Calculated properties

Calculations on nitrogen at the carbon position in Sc4CSn2 (space group No. 139) (sublattice concentration 1/5) with PBEsol yield a ΔE_sub of -2.3 eV.

With r2SCAN, we obtain for tungsten at the vanadium position in VRh (space group No. 123) (sublattice concentration 1/16) a ΔE_sub of 0.5 eV.

Calculations on rhenium at the chromium position in L12 CrPt3 (space group No. 221) (sublattice concentration 1/8) with MACE-MPA-0 (machine-learned potential) yield a ΔE_sub of 1.2 eV.

With LDA, we obtain for silver at the titanium position in TiCoSi (space group No. 189) (sublattice concentration 1/9) (remark: doubtful: it includes the strain energy of another functional's geometry) a ΔE_sub of 2.5 eV.

Calculations on Al substituting for Si (site 2 of 4) in Ge3Si2 (space group Imm2) (1 in 20) with r2SCAN+rVV10 (remark: doubtful: it includes the strain energy of another functional's geometry) yield a ΔE_sub of 0.5 eV.

With r2SCAN+rVV10, we obtain for lutetium at the molybdenum position in 2H-MoTe2 (sublattice concentration 1/8) a ΔE_sub of -0.3 eV.

Calculations on Fe substituting for Pd in SrPd3CuB (space group P6/mmm) (1 in 18) with r2SCAN yield a ΔE_sub of 1.5 eV.

Calculations on vanadium at the silicon position in Sn6SiO8 (space group No. 216) (sublattice concentration 1/4) with r2SCAN (remark: doubtful: a missing or small moment may come from starting with too little spin, or none) yield a ΔE_sub of 1.8 eV.

With PBEsol, we obtain for cerium at the strontium position (4-fold site) in SrHfO3 (space group No. 63) (sublattice concentration 1/8) a ΔE_sub of 1.4 eV.

Calculations on lead at the magnesium position in MgTi3C (space group No. 221) (sublattice concentration 1/7) with PET-OMat-S (machine-learned potential) yield a ΔE_sub of -1.0 eV.

With PBEsol, we obtain for V substituting for Ti (site 2 of 2) in TiSiC2 (space group R3m) (1 in 8) (remark: doubtful) a ΔE_sub of 0.7 eV.

With HSE06, we obtain for Ge substituting for Si in Ba3Ga3Si2NbO14 (space group P321) (1 in 4) (remark: doubtful: it includes the strain energy of another functional's geometry) a ΔE_sub of 3.7 eV.